HSE06 on r2SCAN geometries predicts that a Zn atom (neighbours O at 1.86, 1.92, 2.08 and 2.09 Å; nearest metal Zn at 2.89 Å; 2.42 Å from the defect) at interstitial H (charge +1; as a hydroxyl; nearest metals Zn at 2.4 Å, Zn at 2.4 Å, Zn at 2.4 Å, Ga at 2.4 Å and In at 2.7 Å) in low-density a-InGaZnO4 (ρ = 5.53 g/cm³) (remark: such values missed their lab check; a learned potential made the glass) has a quadrupole coupling C_Q of ⁶⁷Zn of -36.9 MHz and a field-gradient asymmetry η of 0.20.

LAK on r2SCAN geometries gives a Zn atom (bonded to 4 O; to 5 O without the defect; 2.06 Å from the defect) at an O vacancy (charge 0; the missing O was bonded to 4 Zn; nearest metals Zn at 1.7 Å, Zn at 1.9 Å, Zn at 2.1 Å, Zn at 2.8 Å and Zn at 2.9 Å) in amorphous ternary oxide containing indium and zinc in a mole ratio of 1 to 5 (remark: such values missed their lab check; a learned potential made the glass; it may ionize in a larger cell) a quadrupole coupling C_Q of ⁶⁷Zn of -12.9 MHz.